Crystal  System  Theory  Remark  Φ$_{coated}$ − Φ$_{uncoated}$ [eV]
(100) face of bare copper  ordered monolayer of the carboxylic acid C9H18O2 (R-COOH → RCOO* + ½ H2, R = octyl), 5.26 molecules per nm², 2 per cell  BEEF-vdW on rev-vdW-DF2 geometries  this kind of calculation missed its lab check; such changes were mostly too negative  -0.63